DFT results

According to HSE06 hybrid DFT, the (110) face of Ag<sub>4</sub>Cu (space group P4/nmm) (8.1 Å film) (remark: doubtful) has a density of states N(E) averaged over approximately E<sub>F</sub> ± 0.2 eV of 0.198 states/eV per atom.
At the HSE03 level, Nb2MnPd (space group P4/mmm) shows a density of states N(E) averaged over approximately E<sub>F</sub> ± 0.2 eV of 0.348 states/eV per atom and a Fermi-surface average of v<sub>F</sub> of 5.493 10⁵ m/s.
At the DFT (PBEsol) level, the (101) surface of Sr6Sb3O2 (space group I4/mmm) (4.9 Å film) shows a density of states N(E) averaged over approximately E<sub>F</sub> ± 0.2 eV of 0.700 states/eV per atom.
According to HSE12s, a (0001)-oriented film of Pt<sub>3</sub>Ag<sub>2</sub> (about 12 Å thick, with Cu for the outermost Pt) has a density of states N(E) averaged over approximately E<sub>F</sub> ± 0.2 eV of 0.279 states/eV per atom.
At the optPBE-vdW level, the (110) face of Y<sub>4</sub>RuPt<sub>3</sub> (space group P4/mmm) (4.8 Å film) shows a density of states N(E) averaged over approximately E<sub>F</sub> ± 0.2 eV of 0.750 states/eV per atom.
According to HSE06 hybrid DFT, the (11-20) face of InAu<sub>2</sub>Sb (space group P-6m2) (8.6 Å film) (remark: doubtful) has a density of states N(E) averaged over approximately E<sub>F</sub> ± 0.2 eV of 0.365 states/eV per atom.
According to r2SCAN meta-GGA, the (100) face of Ti<sub>2</sub>Co<sub>2</sub>Cu (space group P4/mbm) (10.0 Å film) has a density of states N(E) averaged over approximately E<sub>F</sub> ± 0.2 eV of 0.877 states/eV per atom.
At the DFT-LDA level, Mg<sub>4</sub>ScZn<sub>5</sub> (space group P4/mmm) (remark: doubtful) shows a density of states N(E) averaged over approximately E<sub>F</sub> ± 0.2 eV of 0.425 states/eV per atom.